{"compound": "an O vacancy near the interface of SiO2 on Si(110)", "system": "2.4 Å into the amorphous SiO2 from interface 1, at a site bonded to 2 Si", "method": "TASK", "remark": "one site in one model; one charge is only metastable; the same calculation in HSE06 missed its lab check", "E_t − E_v (+1/0), Si [eV]": -3.03}
{"compound": "interstitial H near the Si(001)/HfO2 interface", "system": "0.1 Å into the amorphous HfO2 from interface 2, the lower (001) face of Si against HfO2, bonded to 1 O at charge +1, bonded to 1 H at charge -1", "method": "HISS", "remark": "one site in one model; one charge is only metastable; its rebonding leaves an atom further out short of a bond; its depth differs with its charge; the same calculation in HSE06 missed its lab check", "E_t − E_v (+1/0), Si [eV]": 1.72}
{"compound": "interstitial Si near the interface of HfO2/SiO2 on Si(001)", "system": "1.7 Å into the amorphous SiO2 from interface 2, the first interface of SiO2 with HfO2, bonded to 2 O at charge +2, bonded to 3 O + 1 Si at charge 0", "method": "HSE06", "remark": "one site in one model; one charge is only metastable; includes a wider rearrangement of the stack; the defect moves or rebonds away from this site; not converged with the cell's size; this method missed its lab check", "E_t − E_v (+1/0), Si [eV]": 1.45, "thermodynamic transition level (+1/0), energy below the conduction band minimum of Si [eV]": -0.32, "defect level (+1/0) above E_V of a-SiO2 [eV]": 5.07, "E_c − E(+1/0), amorphous SiO2 [eV]": 2.40, "defect level (+1/0) above E_V of a-HfO2 [eV]": 4.64, "E_c − E(+1/0), amorphous HfO2 [eV]": 0.91}
{"compound": "N on Si's site with added H near the interface of Si2N2O on Si(001)", "system": "3.9 Å into the Si from interface 1", "method": "TASK", "remark": "one site in one model; includes a wider rearrangement of the stack; an unsure charge correction; the same calculation in HSE06 missed its lab check", "E_t − E_v (+1/0), Si [eV]": 0.82}
{"compound": "N on Si's site with added H near the interface of Si4O5N2 on Si(001)", "system": "2.1 Å into the Si from interface 1", "method": "HSE06", "remark": "one site in one model; one charge is only metastable; the passivant doesn't stay bonded at the defect; includes a wider rearrangement of the stack; its depth differs with its charge; this method missed its lab check", "E_t − E_v (+2/0), Si [eV]": -0.22, "E_t − E_v (0/-2), Si [eV]": 2.01}